DFT results

## densified glassy SiO2, one He atom, single-cell bottleneck in a ring containing 10 silicon and 10 oxygen atoms, center-to-nearest-atom distance 1.9 Å in the pristine glass, closest approach 2.16 Å between He and O
rev-vdW-DF2 on r2SCAN+rVV10 geometries results
remark: not checked against measurements; the glass is a bond-switching model
barrier to permeation (highest point of the easiest path through the glass, relative to the free gas): 0.53 eV
barrier to diffusion (highest point of the easiest path through the glass, relative to the lowest site): 0.57 eV